Simulation summary

At the PBEsol + Boltzmann transport level, YAu<sub>2</sub>Si<sub>2</sub> [#139] (remark: the same calculation in r2SCAN missed its lab check) shows an electrical resistivity due to phonon scattering at 673 K, current along a of 39.8 micro-ohm cm, a ρ<sub>c</sub>(673 K), phonon-limited of 36.7 micro-ohm cm and a phonon-limited electrical resistivity at 673 K, averaged over directions of 38.7 micro-ohm cm.
At the RPBE + Boltzmann transport level, W2CoB2 [Immm] (remark: the same calculation in r2SCAN missed its lab check) shows an electrical resistivity due to phonon scattering at 673 K, current along a of 51.5 micro-ohm cm, a b-axis phonon-limited resistivity at 673 K of 36.6 micro-ohm cm, a ρ<sub>c</sub>(673 K), phonon-limited of 68.4 micro-ohm cm and a phonon-limited electrical resistivity at 673 K, averaged over directions of 48.9 micro-ohm cm.
According to r²SCAN + SOC + Boltzmann transport, rhodium monotelluride [#194] (remark: the same calculation in r2SCAN missed its lab check) has an electrical resistivity due to phonon scattering at 673 K, current along a of 67.6 micro-ohm cm, a ρ<sub>c</sub>(673 K), phonon-limited of 57.6 micro-ohm cm and a phonon-limited electrical resistivity at 673 K, averaged over directions of 63.9 micro-ohm cm.
According to PBEsol + Boltzmann transport, CaCo<sub>2</sub>Si<sub>2</sub> [#139] (remark: the same calculation in r2SCAN missed its lab check) has an electrical resistivity due to phonon scattering at 673 K, current along a of 35.8 micro-ohm cm, a ρ<sub>c</sub>(673 K), phonon-limited of 21.9 micro-ohm cm and a phonon-limited electrical resistivity at 673 K, averaged over directions of 29.5 micro-ohm cm.